Simulation summary

uncovered (111) face of copper, surface Cu atom (bonded to 9 Cu, and to Ge of the adsorbate; level with the adsorbate-free surface's top heavy atom) beside reacted GeF4 (split into F3Ge (on Cu) and F (on Cu)), surface coverage 1.14 nm⁻² by r²SCAN ΔSCF on r²SCAN+rVV10 geometries (remark: its lab check passed, but had no case like this; other products may be lower) → core-level Cu 2p3/2 binding energy (from the Fermi level, calibrated to one measured line) 933.09 eV, core-level Cu 2p3/2 binding-energy shift (relative to the substrate's own line) 0.29 eV, initial-state part of the Cu 2p3/2 shift (relative to the substrate's own line) 0.33 eV, final-state (screening) part of the Cu 2p3/2 shift (relative to the substrate's own line) -0.04 eV